1. TiZrSe₃Te (space group Pm), point defect As_Te (next to 2 Ti and 1 Zr), 1 in 4: r2SCAN+D3(BJ) substitution energy 1.01 eV
2. Co₄VHf (space group F4̄3m), point defect Zr_Hf, 1 in 4: MACE-MPA-0 (machine-learned potential) substitution energy 0.23 eV
3. ZnBa₂O₃ (space group C2/c), point defect Co_Zn, 1 in 4: hybrid DFT (HSE06) substitution energy -0.04 eV
4. FeZr₃N (space group Cmcm), point defect Al_Fe, 1 in 6: DFT-PBEsol substitution energy -0.22 eV
5. Ga4TeSe3 (space group Pmn21), Ge substituting for Ga (site 3 of 4), 1 in 16: rVV10 substitution energy 1.29 eV
6. CoPSe (space group P2₁/c), point defect Si_P, 1 in 8: PET-OMat-S (machine-learned potential) substitution energy 0.49 eV
7. KLaTa2O6 (space group Fm-3m), Ca substituting for K, 1 in 4: hybrid DFT (HSE06) substitution energy 0.12 eV
8. Zr3Au2Al (space group Fd-3m), Sc substituting for Zr, 1 in 12: N12 substitution energy -0.30 eV
9. Au2CuSn (space group R3m), Pt substituting for Au (10-fold site), 1 in 16: DFT-PBEsol substitution energy -0.43 eV
10. Sc₃C₂Sb (space group P6₃/mmc), point defect Nb_Sc (3-fold site), 1 in 18: optB88-vdW (remark: doubtful: it includes the strain energy of another functional's geometry) substitution energy -0.83 eV
11. AlIr₃V₂ (space group P4/mmm), point defect In_Al, 1 in 4: r2SCAN+SOC substitution energy 2.45 eV
12. TaPtSSe3 (space group P3m1), As substituting for Se (site 3 of 3), 1 in 12: MACE-MPA-0 (machine-learned potential) (remark: doubtful: it includes the strain energy of another functional's geometry) substitution energy 0.40 eV
13. Nb₃CaO₆ (space group Immm), point defect Se_O (site 3 of 3), 1 in 24: MACE-MPA-0 (machine-learned potential) substitution energy 4.75 eV
14. Ag2PtF6 (space group R-3), Zn substituting for Ag, 1 in 8: DFT-PBEsol substitution energy -1.13 eV
15. TaScLa₂O₇ (space group Imma), point defect Cd_Sc, 1 in 4: SevenNet-l3i5 (machine-learned potential) substitution energy 7.14 eV
16. NiRh₂Sc (space group P4/mmm), point defect Cu_Ni, 1 in 8: SevenNet-l3i5 (machine-learned potential) substitution energy 0.13 eV